First-principles data

crystal	symmetry	system	method	theoretical smallest direct gap [eV]
In2C3N6	C2/m	-3% uniaxial strain along [100]	GW (G0W0@r²SCAN)	3.479
MoN2	P6_3/mmc, no. 194	-	RS-DDH	1.487